First-principles data

| formula | space group | case | method | average DOS within approximately ±0.2 eV of the Fermi level [states/eV per atom] |
|---|---|---|---|---|
| Ta₆AgAl | #200 | biaxially strained by +0.75% in the (001) plane | DFT (PBE) | 1.357 |
| 2H-TaS2 | P63/mmc | at 6 GPa | PBE+SOC | 0.725 |